First-principles data

free pair of neutral beryllium and silicon atoms, lowest electronic state found | scalar-relativistic r2SCAN | E(HOMO) at a distance of 0.05 Å -10.32 eV | E(HOMO) at a distance of 0.07 Å -9.98 eV | E(HOMO) at a distance of 0.1 Å -9.65 eV | E(HOMO) at a distance of 0.125 Å -9.50 eV | E(HOMO) at a distance of 0.15 Å -9.41 eV | E(HOMO) at a distance of 0.2 Å -9.26 eV
free pair of neutral calcium and bromine atoms, lowest electronic state found | scalar-relativistic r2SCAN | E(HOMO) at a distance of 2 Å -3.34 eV | E(HOMO) at a distance of 2.2 Å -3.54 eV